Compound & System & Method & Remark & Nuclear quadrupole coupling constant C_Q of ¹⁷O [MHz] & Asymmetry ηQ of the quadrupole coupling tensor \\
\hline
amorphous multicomponent oxide with In, Ga and Zn cations in a mole ratio of 1:3:6 & O atom (bonded to 1 In, 1 Ga and 1 Zn; 2.88 Å from the defect) at an O vacancy (charge +2; the missing O was bonded to 1 Ga and 3 Zn; nearest metals Zn at 2.0 Å, Zn at 2.1 Å, Zn at 2.1 Å, Ga at 2.5 Å and Zn at 3.2 Å) & r²SCAN & such values missed their lab check; a learned potential made the glass & 4.99 & 0.34 \\